We ran r2SCAN on a vanadium dopant on an Al site in CuAu-ordered AlGaAs₂ (alloy with ordered site occupancies) and found that its Bader charge on V for defect charge state q = 0 is 1.23 e and its Bader charge on V for defect charge state q = -1 is 1.11 e.